Simulation summary

crystal & space group & system & theory & volume per atom [A^3/atom] \\
\hline
TeSe3O12 & P2, #3 & - & PBEsol & 11.2 \\
Mg4RhPd2Au & R-3m, #166 & -2% uniaxial strain along [0001] & HISS+SOC & 15.6 \\